Calculated properties

According to DFT-r2SCAN, Co substituting for Al at the (101)[010] symmetric tilt grain boundary in θ-CuAl2 (1.08 solute atoms per nm²) (remark: a lower structure of the clean boundary exists) has a closest Co-Al approach of 2.34 Å, a closest Co-Cu approach of 2.49 Å and a dilation normal to the GB plane relative to the clean GB of 0.00 Å.